Within r²SCAN+U, CrSn(SO₄)₂ in C2/m is found to have a shear modulus of 19.9 GPa, a Young's modulus of elasticity of 53.8 GPa, a Poisson ratio of 0.35, a density of 3.71 g/cm³, a bulk modulus of 52.9 GPa and a universal anisotropy of 1.6. Within DFT-r2SCAN, Ca₃Zn₄Sn₂ in C2/m is found to have a L* value of 83, a redness (a*) of 0.00, a CIELAB b* (+ yellow, − blue) of 8 and a C*ab of 8.